r²SCAN+D4 predicts that monoclinic PtIr2(NH3)10Cl10 (C2/m) has a density of 3.19 g/cm³ and an energy relative to the most stable decomposition products of 21 meV per atom.